Calculated properties

InAlO3 [No. 194], (0001) in-plane biaxial strain of +0.75% by GGA-PBEsol -> mean electron effective mass 0.26 m_e
ordered PbZr0.5Ti0.5O3 [No. 99], (001) biaxial strain, ε∥ = -3%, ε⊥ = 0 by AM05 (remark: doubtful) -> mean electron effective mass 0.76 m_e